First-principles data

Calculations on PaReCo [#74] with r2SCAN yield a bulk elastic modulus of 180 GPa.